Computed values

formula, space group, system, method, remark, result, measured
hexagonal Cu2Ni3La, P6/mmm, -, PBEsol, -, computed energy gap 0.00 eV, "band gap = 0 eV (Haucke compound, a metal, no gap)"
Ta2B, I4/mcm, (101) surface, r2SCAN, -, E_vac − EF 3.56 eV, -
triclinic In4Cu3AgTe8, P1, -, r2SCAN, -, electronic contribution to the dielectric constant from r2SCAN 11.41, -
triclinic Pb2S5, P1, -, a search for surface states (r2SCAN+rVV10), "a learned potential puts a cut that couldn't be used 0.06 J/m² lower; a narrow gap among heavy atoms, without spin-orbit coupling", semilocal-DFT surface bandgap 0.00 eV, -
monoclinic InSr2F7, P2_1/c, -, an optimally tuned hybrid with spin-orbit coupling, -, computed energy gap 10.37 eV, -
CaAlO(BO3), Ccc2, -, r2SCAN, -, enthalpy of formation -3.14 eV/atom, -
Ga2GeO5, Cmcm, -, HSE06, -, computed energy gap 4.57 eV, -
BaZrO3, I4/mcm, -, HSE06, -, computed energy gap 4.74 eV, "BaZrO3 (cubic perovskite, Pm-3m): band gap = 5.3 eV"
orthorhombic VOBr, Pmmn, -, r2SCAN+rVV10, -, rigidity modulus 27 GPa; Young's modulus (Y) 68 GPa, -
Ti8CN7, Fm-3m, no spin, r2SCAN, -, computed energy gap 0.00 eV, -
rhombohedral Ag3BO3, R-3c, -, r2SCAN, -, electronic contribution to the dielectric constant from r2SCAN 5.00, -
tetragonal In3CuP2S2, P-4m2, -, r2SCAN+rVV10, -, bulk modulus B0 73 GPa, -
tetragonal CdP2 (0 0 1) surface, -, -, r2SCAN, -, γ_surf 0.49 J/m², -
rhombohedral Na2CoC2O6 (0001) surface, R-3, -, r2SCAN+rVV10, -, semilocal EA 1.74 eV; semilocal ionization energy 3.46 eV, -
hexagonal GaNiU, P-62m, -, r2SCAN, -, density 11.70 g/cm^3; energy relative to competing phases -34 meV per atom; cohesive energy of the solid 4.72 eV/atom; density of states at the Fermi level 0.51 per eV per atom, density = 11.6 g/cm³ (300 K)
tetragonal InCd2AgSe4, I-42m, -, HSE06, -, computed energy gap 1.18 eV, -